First-principles data

With ωB97M-V//r2SCAN+rVV10, we obtain for NH2 on the 2×1 reconstructed Ge(100) surface terminated by one Cl per dimer atom (molecular adsorption, coverage 0.78 nm⁻²) (remark: not checked against measurements; at best metastable, as a reacted form is lower in r2SCAN+rVV10; a bond of the surface opens) an adsorption energy, defined as E(adsorbate/surface) − E(surface) − E(free adsorbate) of -1.76 eV. With ωB97M-V/C-PCM//B3LYP-D4, we obtain for the aqueous cleavage of the Si-Ge bond of Si(OSiH3)2(GeH3)-GeH3 (a cluster model of SiGe under its native oxide) by HF (associative attack at 1 molar etchant, with 3 more water molecules included explicitly) (remark: this method missed its lab check; the change with temperature is unreliable; ωB97M-V's barriers for Ge and SiGe are far above those from measured etch rates) a log10(k_Eyring/s⁻¹) per bond at 80 °C with 1 mol/L etchant of -1.4. Calculations on the second transition state in the aqueous oxidation of the Ga-Sb bond of Ga(OH)2(H2O)-SbH2 (a cluster model of GaSb) by H2O2 (3 further explicit waters, etchant at 1 mol/L, multistep oxidation; at this point: Ga-O forms, Sb-O forms, Ga-Sb breaks and O-O breaks) with B3LYP-D4/C-PCM yield a Ga–Sb(leaving group) distance of 2.717 angstrom, an imaginary frequency (absolute value) of 535 1/cm, an incipient Ga–O bond length of 3.140 angstrom and a bond angle between the attacking and departing groups of 103 °. With B3LYP-D4/C-PCM, we obtain for Si-Si bond cleavage in SiH2(SiH3)-SiH3 (a cluster model of silicon) by OH⁻ in aqueous solution (associative attack at 1 molar etchant, with 3 more water molecules included explicitly) (remark: this method missed its lab check) a free-energy increase ΔG at 25 °C between the two states identified by ωB97M-V as setting the barrier of 77.6 kJ/mol. Calculations on interstitial O next to interstitial O in 4H-SiC in P63mc (4H polytype, charge +1, spin 1/2, about Cs symmetry, nucleus: Si with 4 C at 1.81 to 1.89 Å, 1.81 Å from the atom with the most spin, mean of 2 alike) with r2SCAN on HSE06 geometries (remark: this charge is never the stable one) yield a spin density integrated over the atom's Voronoi cell of 0.003 electrons. Calculations on a molecule of C2HF3O2 in an aqueous environment (singlet, protonated at carboxyl O; ligand, in any protonation state: trifluoroacetate) with ωB97M-V/SMD//B3LYP-D4 with 12 explicit outer waters (remark: a species often fell apart among outer waters) yield a total IAO charge on the outer water molecules of 0.13 e. With DD-r2SCAN, we obtain for Ir_i in alpha-quartz SiO2 in P3221, trigonal (lowest-energy structure taken separately for each charge) (remark: the supercell may bias an open shell's anisotropy; not checked against measurements) a formation energy sensitivity to equibiaxial tensile strain in the (001) plane for the defect with charge 0, ∂E_form/∂ε of -96 meV/%, a dE_f/dε for uniaxial stress ∥ [100] (ε > 0 in tension, q = 0, min. over orientations) of -55 meV/% and a strain sensitivity of the defect formation energy under [100] uniaxial tensile stress, signed maximum over orientations (q = 0) of -31 meV/%. With rev-vdW-DF2, we obtain for Ir(cyclo[CCH2CH2CHCHCH2CH2CH])Cp adsorbed on Ir(211) a shortest Ir(adsorbate)–Ir(surface) bond length of 2.66 angstrom, a d(C_ads–Ir_surf), shortest of 2.07 angstrom, a longest C-C bond length in the adsorbate of 1.55 angstrom and a maximum Ir–C bond distance in the adsorbate of 2.22 angstrom. With r2SCAN, we obtain for arsenic on the nitrogen sublattice at a threading edge dislocation with b = 1/3⟨11-20⟩ in gallium nitride (GaN) in P63mc, hexagonal (Burgers vector 1/3⟨11-20⟩, line along [0001], glide plane (1-100), core structure: 5/7 ring, one defect per 10.4 Å of line) (remark: this method missed its lab check in Si) a defect–dislocation binding energy at E_F = E_V + 1.14 eV, positive for attraction of 3.04 eV and a defect–dislocation binding energy at E_F = E_V + 1.99 eV, positive for attraction of 2.63 eV. With r2SCAN+rVV10//rev-vdW-DF2, we obtain for the reaction Ru(dmpd)* → Ru(CH3C(CH)CHC(CH2)CH3)* + H* on Ru(0001) (dmpd: 2,4-dimethylpentadienyl) (remark: the same calculation in rev-vdW-DF2 missed its lab check) a transition-state energy relative to the adsorbed reactant of 0.42 eV. With PBEsol (partly with r2SCAN force constants) + T-matrix and Boltzmann transport, we obtain for Sb on Ga's site in zinc-blende GaAs in F-43m (charge +2, no free-carrier scattering, 1e20 defects/cm³) (remark: the same calculation in r2SCAN missed its lab check on dopants that give free carriers; the defect's scattering is probably a little low; the change in the bonds probably reaches beyond the atoms calculated; from a small supercell, whose images affect the defect strongly) a loss of lattice thermal conductivity (LTC) at 300 K of 22 % and an excess thermal resistivity at 300 K of 7.6 m K/kW. With rev-vdW-DF2, we obtain for a single Cl-for-Al substitution 4.2 Å under the mixed Al–Ni termination of NiAl(110) a Cl height above the topmost atoms of the clean surface of -3.87 angstrom, a deviation of the chlorine atom from the regular lattice position of 0.35 angstrom, a distance from the chlorine atom to its nearest nickel neighbor of 2.40 angstrom, a distance from the chlorine atom to its nearest aluminum neighbor of 2.67 angstrom, a Bader net atomic charge Q(Cl) of -0.64 e and a maximal displacement magnitude among host atoms of 0.15 angstrom. With HSE06 on r2SCAN geometries, we obtain for an In atom (neighbours O at 2.05, 2.11, 2.15 and 2.17 Å; nearest metal Ga at 3.38 Å; 2.2 Å from the defect) at an O vacancy (charge +1; the missing O was bonded to 2 In and 1 Ga; nearest metals Ga at 1.8 Å, In at 2.2 Å, In at 2.2 Å, Ga at 3.3 Å and Ga at 3.5 Å) in In-Ga-Zn oxide (amorphous, 1:1:2 metal atomic ratio) (remark: not checked against measurements; a learned potential made the glass; it may ionize in a larger cell; this method's Ga and In couplings were 30 to 70% too small in two measured radicals; the isotropic part lacks core polarization; this form is never the stable one in HSE06) an A_iso(¹¹⁵In) of 485 MHz, a ¹¹⁵In hyperfine coupling tensor principal component (smallest in magnitude) of 477 MHz, a second-strongest principal hyperfine coupling to the indium-115 nucleus of 480 MHz and a ¹¹⁵In hyperfine coupling tensor principal component (largest in magnitude) of 498 MHz. With PBE0-D3(BJ)/SMD//B3LYP-D4, we obtain for the aqueous oxidation of the Si-Ge bond of Si(GeH3)(OH)2-GeH3 (a cluster model of SiGe) by H2O2 with NH3 (3 further explicit waters, etchant at 1 mol/L, its parts already together, multistep oxidation) (remark: this method missed its lab check; the change with temperature is unreliable; ωB97M-V's barriers for Ge and SiGe are far above those from measured etch rates) a log10 k (Eyring, per bond, k in s⁻¹, 80 °C, 1 M preassociated etchant) of 5.2. With r2SCAN ΔSCF on r2SCAN+rVV10 geometries, we obtain for a surface Si atom (bonded to 3 N, and to N of the adsorbate; 0.3 Å below the adsorbate-free surface's top heavy atom) beside intact adsorbed pyridine on bare (0001) face of beta-Si3N4 (adsorbed at an areal density of 0.67/nm²) (remark: its lab check passed, but had no case like this; the surface is metastable, as it has a lower form) a Si 2p3/2 binding energy (referenced to the vacuum level of the adsorbate-free surface, calibrated to one measured line) of 107.34 eV, a silicon 2p3/2 core-electron binding energy shift (ΔCEBE) from the same level in the substrate of 0.53 eV, an initial-state Si 2p3/2 chemical shift referenced to the substrate signal of 0.53 eV and a ΔBE_final(Si 2p3/2) vs. substrate peak of 0.00 eV. With transition-state theory on HSE06-D3(BJ)//r2SCAN+rVV10, we obtain for H2O adsorbed on a full inhibitor layer of acetic acid (bound by AcOH + OH* → C2H3O2* + H2O; 3.9 per nm²) on a-Ta2O5 (4.7 OH/nm²) (1.27 nm² supercell, gas pressure 10 Pa) (remark: r2SCAN+rVV10 missed its lab check on layers' densities and losses; includes a rearrangement of the surface; one patch of a glass that a learned potential made; the reference surface relaxed to a lower form; the slab has a lower form) a log10 of the fractional coverage of physisorbed or chemisorbed intact molecules in equilibrium with the gas at 250 °C, not counting reactions of -3.0. Calculations on gaseous WCl2(NH2) (name: amidodichlorotungsten) with ωB97M-V//ωB97X-D3(BJ) yield a W(5d) character of the hole left by vertical ionisation of 74 %, a Cl(3p) character of the hole left by vertical ionisation of 24 % and an rms radius of the hole orbital for vertical ionization of 1.6 angstrom. With HSE06 on r2SCAN geometries, we obtain for an extra Sn atom in amorphous fluorosilicate glass (SiOF) with 7% F (net charge 0, mean of per-cell minimum-energy sites) (remark: not checked against measurements; the glass is a bond-switching model) an E_sol (ref. free Sn atom) of -0.16 eV. With LAK on r2SCAN geometries, we obtain for an In atom (bonded to 4 O; to 5 O without the defect; 2.71 Å from the defect) at an O vacancy (charge +2; the missing O was bonded to 4 In; nearest metals In at 1.8 Å, In at 2.3 Å, In at 2.7 Å, In at 2.7 Å and In at 3.4 Å) in amorphous In-Zn oxide (In:Zn = 1:1) (remark: such values missed their lab check, which had only other elements; a learned potential made the glass; the structure isn't a minimum in HSE06; includes a lasting rearrangement of the glass) a ¹¹⁵In NQCC (C_Q) of -154 MHz. Calculations on aqueous-phase scission of the yttrium–oxygen bond in YF2(H2O)-OY(OH)2(H2O) (a molecular model for Y2O3) by the HF2⁻ ion (3 extra explicit H2O, [etchant] = 1 M, incoming ligand coordinates to the metal first) with LC-ωPBE-D3(BJ)/SMD//B3LYP-D4 (remark: this method missed its lab check; rough, as its top isn't a saddle; the metal has fewer neighbors than in many solids, so may react far more easily than its film; the metal may hold too few waters; ωB97M-V's barriers on metals are below measured ones; forms with a further bridge, which can be much lower, were left out) yield an effective activation Gibbs energy at 25 °C (maximum rise above the lowest preceding minimum, reactants included) of 36.6 kJ/mol and a log10(k_Eyring/s⁻¹) per bond at 25 °C with 1 mol/L etchant of 6.4. With rev-vdW-DF2, we obtain for SiI2CH3(ads) → CH3(ads) + SiI2(ads) on Mo3Si(110) with Si termination (remark: this method missed its lab check) a transition-state energy relative to the adsorbed reactant of 1.48 eV. With r2SCAN, we obtain for an O atom (neighbours Ga at 1.86 Å (which has 4 O), Zn at 2.11 Å (4 O), Zn at 2.13 Å (4 O), In at 2.19 Å (5 O); 2.4 Å from the defect) at an O vacancy holding one H (charge +1; as H on metal; the missing O was bonded to 2 In, 1 Ga and 1 Zn; nearest metals In at 2.1 Å, In at 2.3 Å, Ga at 2.3 Å, Zn at 3.0 Å and Zn at 3.4 Å) in In-Ga-Zn oxide (amorphous, 2:1:3 metal atomic ratio) (remark: not checked against measurements; a learned potential made the glass; without the cell's charged background, about 0.2 eV higher per unit of positive charge; with the core hole its sign may differ) an initial-state O 1s core-level shift (CLS) from the mean O binding energy in the defect-free film of 0.54 eV and an initial-state ΔBE(O 1s) vs. the same atom without the defect of 0.43 eV. With transition-state theory with Eckart tunneling on ωB97M-V//ωB97X-D3(BJ), we obtain for the gas-phase reaction WF6 + Si(CH3)(OSiH3)3 → W(CH3)F5 + SiF(OSiH3)3 (second reactant: a molecular model of a methyl; surface modeled: a low-k organosilicate) (remark: not checked against measurements) a log10 of the bimolecular rate constant in cm³/(molecule·s) at 100 °C (high-pressure limit) of -46.6, a log10 of the bimolecular rate constant in cm³/(molecule·s) at 200 °C (high-pressure limit) of -40.2, a log10 of the bimolecular rate constant in cm³/(molecule·s) at 300 °C (high-pressure limit) of -36.0 and a log10 of the bimolecular rate constant in cm³/(molecule·s) at 400 °C (high-pressure limit) of -33.0. Calculations on adsorbed SiHCl3 on the Si-terminated (111) surface of C54-phase TiSi2 at a preadsorbed Si coverage of 8.8 atoms nm⁻² (periodic surface cell of 1.36 square nanometres) with rev-vdW-DF2 yield a q_ads (Bader) of -0.06 e, a work-function difference between the surface with and without the adsorbate of 0.15 eV and a maximum harmonic vibrational wavenumber of the adsorbate of 2200 1/cm.